Formula  Method  Remark  Formation energy when neutral (W-rich, with Au from fcc Au) [eV]  Formation energy when neutral (Se-rich, with Au from fcc Au) [eV]
Au substituting for W in free-standing monolayer 2H-WSe₂  r2SCAN+rVV10  a lower bound, as the guest's own compounds aren't counted; not checked against measurements  5.45  3.83